## monoclinic Y$_2$MoO$_6$
PBEsol-1/2 results
PBEsol-1/2 band gap indirectness (E$_{dir}$ − E$_g$): 0.00 eV

## ilmenite-type magnesium metagermanate (space group R$\bar{3}$)
PBEsol-1/2 results
PBEsol-1/2 band gap indirectness (E$_{dir}$ − E$_g$): 0.14 eV

## BeZnSi2As4 (space group I-4)
PBEsol-1/2 results
PBEsol-1/2 band gap indirectness (E$_{dir}$ − E$_g$): 0.24 eV

## CdZn$_3$Se$_4$ (space group P$\bar{4}$3m)
PBEsol-1/2 results
PBEsol-1/2 band gap indirectness (E$_{dir}$ − E$_g$): 0.00 eV